We ran DFT-r2SCAN on PrRhIn (P-62m) and found that its volume is 22.7 Å³ per atom. We ran DFT-r2SCAN on Co<sub>2</sub>O<sub>3</sub>Sc<sub>2</sub>Se<sub>2</sub> (Immm) and found that its volume is 15.6 Å³ per atom. We ran DFT-r2SCAN on SbTiZr (I4/mmm) and found that its volume is 20.7 Å³ per atom. When AlCo<sub>4</sub>Mn<sub>3</sub> (I4/mmm) is calculated with DFT-r2SCAN, the volume is 11.4 Å³ per atom. We ran DFT-r2SCAN on IrZnZr (Cmcm) and found that its volume is 17.1 Å³ per atom. When MgPd<sub>2</sub>Sn<sub>2</sub> (Pmmn) is calculated with DFT-r2SCAN, the volume is 19.7 Å³ per atom. We ran DFT-r2SCAN on Al4As3P (P-43m) and found that its volume is 22.3 Å³ per atom. We ran r2SCAN+U+rVV10 on Ni<sub>7</sub>O<sub>24</sub>P<sub>6</sub> (P-1) and found that its volume is 10.5 Å³ per atom.